DFT results

- NbW2RuO8 [Cmmm]: DFT-PBE ρ_calc 8.402 g/cm3, mean distance to the closest neighbouring atom 1.993 Å, a-axis length 6.905 Å, b-axis lattice constant 6.968 Å, c-axis length 5.665 Å, average distance from the Ru site to its 6 nearest neighbors 2.039 Å
- PtSTe [P-6m2, hexagonal]: PBE+D3(BJ) ρ_calc 9.583 g/cm3, mean distance to the closest neighbouring atom 2.594 Å, a-axis length 3.589 Å, c-axis length 11.02 Å, average distance from the Pt site to its 6 nearest neighbors 2.594 Å
- InSe [P6_3/mmc, hexagonal]: DFT-PBEsol ρ_calc 6.520 g/cm3, mean distance to the closest neighbouring atom 2.919 Å, a-axis length 3.973 Å, c-axis length 7.219 Å, shortest interatomic distance involving In 2.919 Å [experiment: InSe (phase not stated): density = 5.55 g/cm³]
- PbSi2N4 [I-42d, tetragonal]: DFT-PBE ρ_calc 6.285 g/cm3, mean distance to the closest neighbouring atom 1.814 Å, a-axis length 6.918 Å, c-axis length 7.054 Å, average distance from the Pb site to its 4 nearest neighbors 2.160 Å